beryllium monoxide [P63/m, hexagonal] | DFT (r2SCAN) | bulk/shear modulus ratio 1.70 | longitudinal acoustic velocity 11.2 km/s | transverse elastic wave velocity v_t 6.44 km/s | Debye velocity 7.15 km/s | Debye temperature 1060 K | minimal lattice thermal conductivity (k_min) 3.3 W m⁻¹ K⁻¹; vs measured: BeO (P63mc): longitudinal speed of sound 11636 m/s (ceramic, 99.5% pure, density 2.86 g/cm3, goniometric acoustic velocity), transverse speed of sound 7280 m/s (porosity 0.006), Debye temperature 1173 K (approximate)
RbTiIO6 [P312, trigonal] | DFT (r2SCAN) | I–O nearest-neighbor distance 1.89 Å | Ti–O nearest-neighbor distance 1.97 Å | Rb–O nearest-neighbor distance 2.90 Å